Simulation summary

formula, symmetry, theory, result
orthorhombic Cs2Mg3SiAs4, C222, r2SCAN, volume per atom 28.6 Å³/atom
tetragonal sodium lithium sulfate, I-4, LDA, computed lowest direct band-gap energy E_dir 5.910 eV